First-principles data

| formula | symmetry | method | result |
|---|---|---|---|
| V4GaGe | P4/mmm | WC | calculated band gap 0.00 eV |
| Ba2N2Cl | C2/c | DFT-r2SCAN | lowest optical phonon at the zone centre (negative if imaginary) 64.86 cm⁻¹ |